We ran r²SCAN+rVV10 on AlBN$_{2}$ (space group No. 11) (remark: doubtful: it includes the strain energy of another functional's geometry) and found that its ΔE$_{f}$ is -0.01 eV per atom.
We ran PET-MAD-S 1.6 (machine-learned potential) on TlTaF$_{6}$ (space group No. 166) and found that its ΔE$_{f}$ is -3.19 eV per atom.
When Nb$_{3}$CrAl$_{2}$Si$_{2}$ (space group No. 156) is calculated with GGA-PBEsol, the ΔE$_{f}$ is -0.04 eV per atom.
We ran LDA on Li$_{4}$FeN$_{2}$ (space group No. 71) (remark: doubtful) and found that its ΔE$_{f}$ is -0.45 eV per atom.
We ran MACE-MPA-0 (machine-learned potential) on K2Hg2STeSe (space group Cm) and found that its ΔE$_{f}$ is -0.63 eV per atom.
When Nb4CrMn3 (space group P4/mmm) is calculated with GGA-PBEsol, the ΔE$_{f}$ is -0.11 eV per atom.
When CaPbP$_{2}$O$_{8}$ (space group No. 15) is calculated with LDA (remark: doubtful: it includes the strain energy of another functional's geometry), the ΔE$_{f}$ is -2.47 eV per atom.
When PbHg5S6 (space group P3m1) is calculated with GGA-PBEsol (remark: doubtful), the ΔE$_{f}$ is -0.19 eV per atom.
When LaCoGe$_{3}$ (space group No. 107) is calculated with SevenNet-l3i5 (machine-learned potential), the ΔE$_{f}$ is -0.64 eV per atom.
When InB5N4P2 (space group P-6m2) is calculated with r²SCAN+rVV10, the ΔE$_{f}$ is 0.59 eV per atom.
When TiMnFePt (space group No. 216) is calculated with GGA-PBEsol, the ΔE$_{f}$ is -0.38 eV per atom.
When Nb$_{6}$Pt$_{7}$ (space group No. 166) is calculated with optB88-vdW (remark: doubtful: it includes the strain energy of another functional's geometry), the ΔE$_{f}$ is -0.44 eV per atom.
When CdMg$_{4}$S$_{3}$Te$_{2}$ (space group No. 44) is calculated with GGA-PBEsol, the ΔE$_{f}$ is -1.01 eV per atom.
When InSbTe$_{3}$ (space group No. 36) is calculated with HSE06+D3(BJ) (remark: doubtful: it includes the strain energy of another functional's geometry), the ΔE$_{f}$ is -0.22 eV per atom.
When InAlPAs (space group No. 8) is calculated with MACE-MPA-0 (machine-learned potential), the ΔE$_{f}$ is -0.37 eV per atom.
When VW$_{3}$S$_{3}$Se$_{5}$ (space group No. 156) is calculated with rev-vdW-DF2, the ΔE$_{f}$ is -0.74 eV per atom.